transition-state theory on r²SCAN+rVV10 gives the reaction Si-C + CH3OH → Si-OCH3 + H-C of one molecule with one Si-C bond in amorphous hydrogenated silicon carbide (a-SiC:H) containing 42 at.% hydrogen (Si40C44H60 model) (bond length 1.89 Å, site chosen for a low product, attacked atom Si (4 C), leaving atom C (1 H, 3 Si, at 84°, 113° and 116° to the bond)) (remark: not checked against measurements; the glass is a bond-switching model; no tunnelling or back reaction) a log10 of the pre-exponential factor in s⁻¹ at 900 °C, including the zero-point contribution of 12.4.